First-principles data

| formula | symmetry | system | method | average nearest-neighbor outward relaxation at the defect site [Å] | maximum host-atom displacement Δr$_{max}$ [Å] |
|---|---|---|---|---|---|
| monoclinic GeN$_4$Si$_2$ | Cc | neutral nitrogen vacancy (site 4 of 4), 28-atom supercell | PBEsol | -0.037 | 0.166 |
| rhombohedral ordered GaAs$_{0.5}$Sb$_{0.5}$ | R3m | neutral antimony vacancy (site 1 of 2), 32-atom supercell | PBEsol | -0.262 | 0.457 |
| rhombohedral O$_3$Rb$_2$Sn$_2$ | R$\bar{3}$m | neutral oxygen vacancy, 28-atom supercell | PBE | -0.251 | 0.252 |
| rhombohedral Li$_2$NbO$_6$Ta | R3 | neutral niobium-on-tantalum antisite defect, 40-atom supercell | PBE | -0.002 | 0.036 |
| W2S3Se | R3m | neutral W vacancy (next to 3 S and 3 Se), 24-atom cell | r²SCAN+D3(BJ) | -0.020 | 0.136 |
| 1T-palladium ditelluride | - | neutral palladium vacancy, 27-atom supercell | PBEsol | 0.163 | 0.163 |
| Li2Pd4ZnSn | R-3m | neutral Pd-on-Zn antisite, 32-atom cell | PBEsol | 0.068 | 0.093 |
| Mg3Zn4O7 | R3m | neutral Mg vacancy (site 2 of 3), 42-atom cell | PBEsol | 0.287 | 0.322 |
| hexagonal ordered W$_{0.5}$Mo$_{0.5}$O$_2$ | P$\bar{6}$m2 | neutral oxygen vacancy (next to 3 Mo), 24-atom supercell | PBE+D3(BJ) | -0.009 | 0.039 |
| trigonal CaLiP | P31m | neutral lithium vacancy, 27-atom supercell | r²SCAN | -0.012 | 0.152 |
| tetragonal ordered In$_{0.5}$Al$_{0.5}$Sb | P$\bar{4}$m2 | neutral indium vacancy, 32-atom supercell | LDA | -0.418 | 0.466 |
| rhombohedral GST-124 | R$\bar{3}$m | neutral antimony vacancy, 28-atom supercell | r²SCAN | -0.151 | 0.270 |
| trigonal S$_3$TaTeW | P3m1 | neutral tellurium vacancy, 24-atom supercell | r²SCAN+rVV10 | -0.090 | 0.113 |
| triclinic tetrasodium silicate | P$\bar{1}$ | neutral sodium vacancy (site 1 of 4), 36-atom supercell | PBEsol | 0.106 | 0.189 |
| monoclinic Al$_5$As$_5$Ga$_2$P$_2$ | Cm | neutral arsenic vacancy (site 1 of 5), 42-atom supercell | PBE | -0.290 | 0.437 |
| WMoSe3Te | P3m1 | neutral Se vacancy (site 1 of 3), 24-atom cell | r²SCAN+D3(BJ) | -0.073 | 0.087 |